Calculated properties

InGaZnO4 (amorphous), Zn atom (bonded to 4 O; 2.94 Å from the defect) at an O vacancy holding one H (charge +1; as H on metal; the missing O was bonded to 1 In, 1 Ga and 1 Zn; nearest metals Ga at 2.0 Å, Zn at 2.0 Å, In at 2.5 Å, Zn at 3.2 Å and In at 3.4 Å) by HSE06 on r2SCAN geometries (remark: such values missed their lab check; a learned potential made the glass; the sign means little, as η is near 1) → ⁶⁷Zn quadrupolar coupling constant C_Q -20.8 MHz